Calculated properties

| Compound | Space group | System | Method | Remark | Result |
|---|---|---|---|---|---|
| 4H-SiC | P63mc | Cl on C's site next to interstitial N, 4H polytype, charge -1, Cs symmetry | HSE06 at r²SCAN's lattice | further local modes may be missing | d_min(N–Si) at the defect 1.760 angstrom |
| α-quartz SiO2 | P3221 | Ga on Si's site next to N on O's site, charge 0, C1 symmetry | RPBE at r²SCAN's lattice | - | N–Si bond length at the defect 1.769 angstrom |
| c-Si | - | substitutional Ge neighboring N at an interstitial site, defect charge +1, Cs point symmetry | PBEsol at r²SCAN's lattice | - | minimum N-Si bond distance at the defect in the 64-site cell with one k-point 1.713 angstrom |
| bixbyite In2O3 | No. 206 | N at the O position neighboring Si at the In position, charge state 0, C1 symmetry | HSE06 at r²SCAN's lattice | the structure may be metastable in r2SCAN | N–Si bond length at the defect 1.727 angstrom; ⟨d(Si–O)⟩ over 3 O neighbors of the defect Si 1.709 angstrom |
| bare C54-TiSi2(001) | - | N atom (bonded to 2 Si and 3 Ti of the surface) of reacted NF3 (split into N (on Si and Ti), F (on Si) and 2 × F (on Ti)), coverage 0.64 per nm² | r²SCAN+rVV10 | the thin slab distorts; the surface is metastable, as it has a lower form; other products may be lower | distance from adsorbate N to the bonded surface Si atom 1.74 angstrom; shortest adsorbate–surface N–Ti distance 2.26 angstrom; maximum bond length r_max(N–Ti_surf) 2.42 angstrom; height relative to the topmost heavy atom of the surface before adsorption 0.1 angstrom |
| β-Si3N4(0001) with 6.0 NH2 and 6.0 NH per nm² | - | surface N atom (bonded to 2 Si, and to Hf of the adsorbate; 1.5 Å below the adsorbate-free surface's top heavy atom) beside the adsorbed product of the step Hf-N-H* + TaCl5 → Hf-N-TaCl4* + HCl (earlier: HfCl4 binds at N-H and loses Cl as HCl, then NH3 replaces the grafted group's Cl with NH2, releasing HCl (three times)), coverage 0.67 per nm² | r²SCAN+rVV10 | the product may have lower forms | N–Si bond length 1.69 angstrom; surface–adsorbate N–Hf bond length 2.10 angstrom |